Simulation summary

| compound | symmetry | functional | remark | result |
|---|---|---|---|---|
| orthorhombic ordered GaP0.25As0.5Sb0.25 | Pmm2 | r2SCAN | without LO-TO splitting | top zone-centre optical mode 354 cm⁻¹ |
| orthorhombic KVBrCl5 | Imm2 | vdW-DF3-opt1 | - | ΔHf -1.41 eV/atom |